Computed values

* Sb in Ag at 520 °C and −1.5 GPa: PBEsol barriers and modes in the five-frequency model (remark: positive pressure is hydrostatic tension) log10 of the solute's D in cm²/s -12.64
* Sn in Cu at 200 °C and +0.8 GPa: PBEsol barriers and modes in the five-frequency model (remark: positive pressure is hydrostatic tension) log10 of the solute's D in cm²/s -20.60